DFT results

## unpassivated NiO(100) surface, etch step CH2F2(g) → CH2F (on 1 Ni and 1 O) + F (on 1 Ni) (CH2F2 breaking its C-F bond), 1.38 nm² surface cell
r2SCAN+rVV10 results
remark: no Hubbard U
zero-point vibrational energy correction to the barrier from the adsorbed state: -0.09 eV
ZPE(TS) − ZPE(separated reactants): -0.04 eV
zero-point correction to the adsorption energy before reaction: 0.04 eV
zero-point energy correction to the reaction energy, from separated reactants to product: 0.03 eV

## wurtzite AlN in P63mc, Li on Al's site next to interstitial H, charge +1, spin 1, about Cs symmetry, nucleus: Al with 4 N at 1.86 to 1.94 Å and 1 Li at 2.54 Å, 1.94 Å from the atom with the most spin, mean of 2 alike
HSE06 results
remark: the ground state is unsure
²⁷Al quadrupolar coupling constant: 8.98 MHz
η_Q: 0.37
spin-up minus spin-down electron count in the atom's Voronoi cell: 0.001 electrons
spin-up minus spin-down s occupation in the atom's PAW sphere: -0.003 electrons
N_p↑ − N_p↓ in the atom's PAW sphere: -0.003 electrons
d contribution to the site's PAW-sphere spin magnetisation: 0.005 electrons

## cubic yttria, Y-site Fe, charge -2, spin 3/2, on the Y site with 6 O at a mean 2.28 Å, about C1 symmetry, nucleus: O with 4 Y at 2.23 to 2.30 Å, 3.77 Å from the atom with the most spin
HSE06 results
N_p↑ − N_p↓ in the atom's PAW sphere: -0.006 electrons

## the reaction Al(CH3CH(CH2)CH3)2(Me-amd)* → Al(CH3CH(CH2)CH3)2* + Me-amd* on Al-terminated NiAl(100), Me-amd: N,N'-dimethylacetamidinate
rev-vdW-DF2 results
remark: this method puts whole depositions too far uphill
reaction energy for separately adsorbed reactants and products: -0.22 eV

## TiSi in Pnma, Mn on Ti's site, rich limits set by the pure elements or spontaneous vacancies, ignoring other compounds
optB86b-vdW on r2SCAN geometries results
remark: not checked against measurements
heat of solution of bulk manganese at the Ti-rich limit: 1.80 eV
heat of solution of bulk manganese at the Si-rich limit: 0.26 eV

## bare monoclinic HfO2(-111), band of the symmetric Si-Cl stretch of Cl bonded to Si (mixed with the Si-Cl stretch of Cl bonded to Hf and Si; one mode per cell) at the reacting site after the step SiCl4 → SiCl3* + Cl*, 1.3 nm² cell
r2SCAN+rVV10 results
remark: the product may have lower forms
mean bond length ⟨r⟩ of the stretching bonds: 2.024 Å
Cartesian force constant of the bonded pair projected onto the bond axis: 15.8 eV/Å²
contrib. of named motion to band: 56 %

## reaction Rh(EtCp)(chd)* → Rh(cyclo[C(CHCH3)CHCHCHCH])(chd)* + H* on Rh(100), chd: 1,3-cyclohexadiene
harmonic transition-state theory on optB88-vdW//rev-vdW-DF2 results
remark: the same calculation in rev-vdW-DF2 missed its lab check on barriers
log10 of the forward rate coefficient in s⁻¹ at 200 °C: 10.1
log10 of the forward rate coefficient in s⁻¹ at 300 °C: 10.5
log10 of the forward rate coefficient in s⁻¹ at 400 °C: 10.9
log10 of the reactive sticking probability at 300 °C: 0.0

## amorphous Ga-Zn-O with Ga:Zn = 5:1, O atom (bonded to 2 Ga and 2 Zn; 3.34 Å from the defect) at an O vacancy (charge 0; the missing O was bonded to 3 Ga; nearest metals Ga at 1.6 Å, Ga at 1.7 Å, Ga at 2.3 Å, Ga at 3.2 Å and Ga at 3.3 Å)
LAK on r2SCAN geometries results
remark: such values missed their lab check; a learned potential made the glass; includes a lasting rearrangement of the glass
C_Q(¹⁷O): -3.26 MHz

## initially bare Au(111), after adsorbing 3.4 F per nm², reaction F(g) → F(surface), 0.87 nm² cell
RPBE//r2SCAN+rVV10 results
remark: r2SCAN+rVV10 missed its lab check
mean reaction energy between zero coverage and this coverage: -2.29 eV

## amorphous In-Ga-O with In:Ga = 1:2, Ga atom (bonded to 4 O; 3.69 Å from the defect) at an O vacancy holding two H (charge +2; as one H on metal and a hydroxyl; the missing O was bonded to 2 In and 1 Ga; nearest metals Ga at 1.9 Å, In at 2.7 Å, Ga at 3.0 Å, Ga at 3.2 Å and In at 3.4 Å)
HSE06 on r2SCAN geometries results
remark: such values missed their lab check; a learned potential made the glass
nuclear quadrupole coupling constant C_Q of ⁷¹Ga: -17.1 MHz

## pristine Cu(100), O atom (bonded to H and C, and to 2 Cu of the surface) of intact adsorbed iPrOH, 0.99 nm⁻² coverage
PBEsol ΔSCF on r2SCAN+rVV10 geometries results
O 1s BE (vs. E_F, one-point calibration to experiment): 533.34 eV

## amorphous In-Zn-O with In:Zn = 1:1, O atom (bonded to 2 In and 2 Zn; 3.67 Å from the defect) at an O vacancy (charge +2; the missing O was bonded to 2 In and 2 Zn; nearest metals Zn at 2.1 Å, Zn at 2.2 Å, In at 2.3 Å, In at 2.8 Å and In at 3.3 Å)
r2SCAN results
remark: such values missed their lab check; a learned potential made the glass
C_Q(¹⁷O): 1.50 MHz
asymmetry parameter η of the electric field gradient tensor: 0.79